DFT results

Calculations on interstitial H in LiAlMo2N4 (space group Pnnm) with r²SCAN yield a partial atomic volume of a single added H atom of 2.7 Å³ and a change in total magnetic moment of the cell on adding one H atom of 0.00 μB.
With GGA-PBEsol, we obtain for the H interstitial in tetragonal ReAlSi (space group I4mm, #107) a partial atomic volume of a single added H atom of 3.0 Å³ and a change in total magnetic moment of the cell on adding one H atom of 0.00 μB.
With r²SCAN, we obtain for interstitial H in NdAlO3 (space group Imma) (remark: 4f moments left out) a partial atomic volume of a single added H atom of 3.7 Å³ and a change in total magnetic moment of the cell on adding one H atom of 0.00 μB.
With r²SCAN, we obtain for interstitial H in Mg2MoN3 (space group C2/m) a partial atomic volume of a single added H atom of 3.0 Å³ and a change in total magnetic moment of the cell on adding one H atom of 0.00 μB.